Computed values

Calculations on SrNbSbO6 (P-31c, no. 163) with r2SCAN meta-GGA yield a strongest infrared line of 444 cm-1, a strongest infrared line's intensity of 3014 km/mol, a total infrared intensity of 8222 km/mol and a highest polar longitudinal frequency of 713 cm-1.
With r²SCAN+U and HSE06, we obtain for CuNiF4 (P21/c, no. 14) a strongest infrared line of 372 cm-1, a strongest infrared line's intensity of 261 km/mol, a total infrared intensity of 1292 km/mol and a highest polar longitudinal frequency of 607 cm-1.
With r2SCAN meta-GGA, we obtain for SmEr3S6 (P21/m, no. 11) a strongest infrared line of 187 cm-1, a strongest infrared line's intensity of 826 km/mol, a total infrared intensity of 4824 km/mol and a highest polar longitudinal frequency of 357 cm-1.
With r2SCAN meta-GGA, we obtain for cubic perovskite NdAlO3 (Pm-3m) a strongest infrared line of 437 cm-1, a strongest infrared line's intensity of 2086 km/mol, a total infrared intensity of 4567 km/mol and a highest polar longitudinal frequency of 786 cm-1.
Calculations on AgAuAl2O4 (P-6m2) with r2SCAN meta-GGA yield a strongest infrared line of 486 cm-1, a strongest infrared line's intensity of 3260 km/mol, a total infrared intensity of 5754 km/mol and a highest polar longitudinal frequency of 818 cm-1.
With PBEsol+U, we obtain for Li4IrO5 (P-1) a strongest infrared line of 346 cm-1, a strongest infrared line's intensity of 768 km/mol, a total infrared intensity of 7581 km/mol and a highest polar longitudinal frequency of 718 cm-1.
Calculations on Cu2ZnSiSe3S (Cm, no. 8) with r2SCAN meta-GGA yield a strongest infrared line of 454 cm-1, a strongest infrared line's intensity of 468 km/mol, a total infrared intensity of 1732 km/mol and a highest polar longitudinal frequency of 475 cm-1.
Calculations on stibioclaudetite (SbAsO3) (P21/c) with r²SCAN+rVV10 and r²SCAN yield a strongest infrared line of 611 cm-1, a strongest infrared line's intensity of 916 km/mol, a total infrared intensity of 3993 km/mol and a highest polar longitudinal frequency of 811 cm-1.